| formula | symmetry | case | method | length of the slip vector, b [Å] |
|---|---|---|---|---|
| SiC | P63mc | slip by 1/3[-1100] on (0001), 4H polytype, in the glide set, under 3% compressive strain along the plane's normal, counting the work against that constant stress | r2SCAN | 1.777 |
| ZrSi2 (zirconium disilicide) | Cmcm | slip on (001) with slip vector [100], between atomic planes 1.83 Å apart, axes c < a < b | r2SCAN | 3.688 |
| Ge | Fd-3m | slip by 1/6[11-2] on (111), in the glide set, with 2×10²⁰ free holes per cm³ | r2SCAN | 2.318 |
| PtGe (platinum monogermanide) | Pnma | slip on (001) with slip vector [010], between atomic planes 1.07 Å apart, axes b < a < c | r2SCAN | 3.714 |
| CdTe (cadmium(II) telluride) | F-43m | γ-line for a rigid shift of 1/6[11-2] on the (111) plane, in the glide set, with 10×10²⁰ free holes per cm³ | r2SCAN | 2.677 |
| Ti | P63/mmc | slip by 1/3[-1-123] on (11-22) | r2SCAN | 5.490 |
| WSi2 (tungsten silicide) | I4/mmm | γ-line for a rigid shift of 1/2[1-11] on the (110) plane, between atomic planes 2.27 Å apart | r2SCAN | 4.514 |
| PbS (lead monosulfide) | Fm-3m | γ-line for a rigid shift of 1/2[110] on the (001) plane, between atomic planes 2.99 Å apart | r2SCAN | 4.225 |
| AlSb (aluminium antimonide) | F-43m | γ-line for a rigid shift of 1/2[1-10] on the (111) plane, in the shuffle set, under 3% tensile strain along the plane's normal, counting the work against that constant stress | r2SCAN | 4.368 |
| V (vanadium metal) | Im-3m | slip on (100) with slip vector [001] | r2SCAN | 2.983 |
| GaAs (gallium monoarsenide) | F-43m | γ-line for a rigid shift of 1/2[1-10] on the (111) plane, in the shuffle set, under 2% tensile biaxial strain in the plane | r2SCAN | 4.088 |
| PbSe | Fm-3m | slip by 1/2[1-10] on (110) | r2SCAN | 4.369 |
| InN (indium mononitride) | P63mc | γ-line for a rigid shift of 1/3[1-100] on the (0001) plane, in the glide set | r2SCAN | 2.048 |
| GaP (gallium monophosphide) | P63mc | γ-line for a rigid shift of 1/3[-12-10] on the (10-10) plane, between atomic planes 1.11 Å apart, between its closer planes | r2SCAN | 3.842 |
| Ag (metallic silver) | Fm-3m | γ-line for a rigid shift of 1/6[11-2] on the (111) plane, under 3% tensile strain along the plane's normal, counting the work against that constant stress | r2SCAN | 1.676 |
| Si | Fd-3m | slip by 1/2[1-10] on (111), in the shuffle set, under 2% tensile biaxial strain in the plane | r2SCAN | 3.927 |